Ru(chd)(CO)3 adsorbed on Al-terminated RuAl(100) precovered with 1.9 CH3CH(CH2)CH3 per nm² (1.61 nm² cell, chd: 1,3-cyclohexadiene) was studied in r2SCAN+rVV10//rev-vdW-DF2 (remark: the same calculation in rev-vdW-DF2 missed its lab check on clean surfaces), where its surface binding energy of the adsorbate, Eb (negative if bound) equals -1.43 eV and its change in adsorbate binding energy from the clean surface (positive = weakened, negative = strengthened) equals -0.25 eV.
Within HSE06 on r2SCAN geometries, an O atom (bonded to 1 Ga and 3 Zn; 3.66 Å from the defect) at an O vacancy with one H 4.2 Å away (charge -1; as H on metal; the missing O was bonded to 2 In, 1 Ga and 1 Zn; the metals nearest to the vacant site are In at 1.6 Å, In at 2.0 Å, Zn at 2.2 Å, Ga at 3.3 Å and Ga at 3.4 Å) in InGaZnO₄ in the amorphous state (remark: such values missed their lab check; a learned potential made the glass; metals trap two of the electrons, and in HSE06 such forms are almost never as stable as charge +1) is found to have a ¹⁷O C_Q of -3.74 MHz.
An O atom (bonded to 2 Ga and 1 Zn at 1.83 to 1.91 Å) (the higher in coupling of 2 such) in amorphous Ga-Zn oxide (Ga:Zn = 5:1) (defect-free, quenched sample 6) was studied in r²SCAN (remark: such values missed their lab check; a learned potential made the glass), where its ¹⁷O C_Q equals 5.09 MHz and its η (EFG) equals 0.67.
the cleavage by H₃PO₄ jointly with H₃O⁺ in water of the Si-O bond linking Si(CH₃)₃ and OSi(OH)₃ in a cluster model of a silylated oxide or low-k film (1 M pre-complexed etchant, +3 explicit H2O, direct reaction, no adduct formed) was studied in LC-ωPBE-D3(BJ)/SMD//B3LYP-D4 (remark: this method missed its lab check), where its log10 of the per-bond transition state theory rate in s⁻¹ at 25 °C with 1 M preformed etchant complex equals -5.7.
Within HSE, trivalent Si (one dangling bond, neighbors Ge, O and Si) near the interface between SiO₂ and (001)-oriented Si₀.₅Ge₀.₅ epitaxially strained to Si (0.7 Å into the Si0.5Ge0.5 from interface 2, total charge 0, reaction: Si• + H2O → Si-OH + H) (remark: one path at one site in one model; the bonds that change differ from those named; the released atom ends up bonded, not free; only one step of a longer route, starting from an intermediate; not checked against measurements) is found to have a reverse barrier of 0.77 eV.
the aqueous cleavage of the Ge-Si bond of Ge(SiH3)(OH)F-SiH3 (a cluster model of SiGe) by HF2⁻ (3 further explicit waters, etchant at 1 mol/L, associative path) was studied in ωB97M-V/SMD//B3LYP-D4 (remark: this method missed its lab check; no saddle was found, so a constrained structure stands in for it), where its Eel(TS1) − Eel(separated reactants) for Ge–F bond formation with 2 H transfers equals -27.7 kJ/mol.
Al on Zr's site next to interstitial H in monoclinic ZrO2 [P21/c] (charge -1, spin 1/2, about C1 symmetry, nucleus: Zr with 7 O at 2.05 to 2.30 Å, 5.79 Å from the atom with the most spin) was studied in PBEsol on HSE06 geometries (remark: hardly checked against measurements for such a metal; this charge is never the stable one; the orbital term is left out, and may be large; the isotropic part lacks core polarization), where its axial hyperfine parameter b of ⁹¹Zr (defined by A∥ = a + 2b) equals 0.56 MHz.
The carbon-silicon pair (CO–SiHf) in HfO₂ [#29] (charge +2, at a 4-fold site of O, C1 symmetry, atom: the defect's C, with 2 O, 1 Si and 2 Hf as neighbours) was studied in r²SCAN (remark: the structure may be metastable in r2SCAN), where its single-atom spring constant k_max along the stiffest direction with all other atoms clamped equals 31.0 eV/Å², its on-site force constant along the intermediate principal axis (all other atoms fixed) equals 19.6 eV/Å² and its lowest eigenvalue of the single-atom Hessian (all other atoms frozen) equals 9.89 eV/Å².
a substitutional H on an O site in amorphous indium silicon oxide (In/Si = 14/1) was studied in HISS (remark: a learned potential made the glass; not checked against measurements; only 6 of 12 sites gave a value), where its σ(ΔE) over sites per H for vacancy filling from H₂(g), q_empty = 0, q_filled = +1, EF = E_CBM equals 0.27 eV.
Within harmonic transition-state theory on rev-vdW-DF2, the reaction AlH(N(CH3)3)* → Al(N(CH3)3)* + H* on Al-terminated Ni2Al3(10-11) (remark: this method missed its lab check on barriers) is found to have a log₁₀ of the forward rate constant kf (s⁻¹) at 200 °C of 10.0, a log₁₀ of the forward rate constant kf (s⁻¹) at 300 °C of 10.5, a log₁₀ of the forward rate constant kf (s⁻¹) at 400 °C of 10.9 and a log10(k_rev/s⁻¹) at 300 °C, per site at unit coverages of 7.7.
Within HSE, the fluorine-vacancy pair (FO–VMg) in MgO [#225] (charge +2, spin 3/2, about C2v symmetry, nucleus: Mg with 6 O at 2.00 to 2.25 Å, 2.25 Å from the atom with the most spin, mean of 2 alike) (remark: HSE06, which gave the structure, may spread the hole too far) is found to have a ²⁵Mg quadrupolar coupling constant CQ of 5.97 MHz, a quadrupole asymmetry parameter of 0.20, a net spin within the atom's Voronoi cell of 0.006 electrons, an integrated s spin density inside the atomic PAW sphere of -0.002 electrons and a d-projected spin magnetization within the atom's PAW sphere of 0.002 electrons.
Within r2SCAN+rVV10, the band of the antisymmetric deformation of CH3 bonded to N (the lower in wavenumber of 2 such; 2 modes per cell) at the reacting site after the step SiMe3* → SiMe2* + Me* (earlier: SiMe3(NMe2) dissociates at its bond to NMe2) on uncovered (0001) face of ruthenium (supercell cross-section 1.0 nm²) (remark: not checked against measurements; the product may have lower forms) is found to have a surface-normal component of the infrared intensity per cell of 0.3 km/mol.
The band of the rock of CH3 bonded to N (mixed with the antisymmetric N-C stretch of CH3 bonded to N; the 2nd highest in wavenumber of 3 such; 2 modes per cell) at the reacting site after the step N-H* + HfCp(NMe2)3 → N-Hf(C5H5)(NMe2)2* + HNMe2 on β-Si3N4(0001) with 6.0 NH2 and 6.0 NH per nm² (1.5 nm² cell) was studied in r2SCAN+rVV10 (remark: the product may have lower forms), where its proportion of the band due to the named motion equals 78 %.
polar orthorhombic (Pca21) HfO₂ with Ca on 6.25% of the cation sites and compensating vacancies on 3.12% of the O sites ((111) film under -2% biaxial strain, one quasirandom Hf₃₀Ca₂O₆₂ supercell, lowest of the unconstrained polarization-reversal paths found, 32 f.u. reversed) was studied in r2SCAN+rVV10, where its volume per cation site at the transition state equals 33.04 Å3 and its calculated E_gap (at the transition state) equals 4.3 eV.
the protonolysis reaction SiH₂FI(g) + HF(g) → SiH₂F₂(g) + HI(g) was studied in PW6B95-D3(BJ)//ωB97X-D3(BJ) (remark: the same calculation in ωB97M-V missed its lab check on activation energies), where its enthalpy of the singlet transition state relative to the separated reactants at 298 K equals 79.4 kJ/mol.
Within r2SCAN on HSE06 geometries, Si on Ga's site next to Zn on Ga's site in β-Ga2O3 [C2/m] (charge +1, spin 1/2, on the Ga site with 4 O at a mean 1.84 Å and the Ga site with 4 O at a mean 1.84 Å, about C1 symmetry, nucleus: Ga with 4 O at 1.82 to 1.87 Å, 3.25 Å from the atom with the most spin) (remark: the isotropic part lacks core polarization; in a test radical the isotropic part was over 25% off the all-electron value) is found to have a Fermi contact term for ⁶⁹Ga of -31.1 MHz and a ⁶⁹Ga anisotropic hyperfine parameter b (A∥ = a + 2b) of 0.71 MHz.